tetragonal Nb₃Co₄Al (P4/mmm) by DFT (LDA) → D(E) averaged from about 0.2 eV below to about 0.2 eV above EF 0.674 states/eV per atom